Simulation summary

LAK gives Hf₃O₈Sn (C222, no. 21) (remark: doubtful) a hole eff. mass (directional harmonic avg.) of 3.043 m₀.

GLLB-SC predicts that WMoS2Se2 (Pm) has a hole eff. mass (directional harmonic avg.) of 0.780 m₀.

TPSS predicts that anti-Ruddlesden–Popper Ca4As2O (I4/mmm) (+2% uniaxial strain along [001]) has a hole eff. mass (directional harmonic avg.) of 0.327 m₀.

vdW-DF gives PbZrN2 (P4/nmm) a hole eff. mass (directional harmonic avg.) of 0.281 m₀.